DFT results

Compound, Symmetry, Method, Result
Mg2Si3(BF4)4F12, P3, G₀W₀@r2SCAN, computed difference between the direct and fundamental G0W0 band gaps without excitonic effects 0.00 eV
MgCd2FeSn2O8, Pmc21, r2SCAN+U, "max. atomic moment 3.46 μB; magnetisation μ0M 0.00 T; lowest energy among non-FM spin configurations, referenced to FM -5 meV per magnetic atom"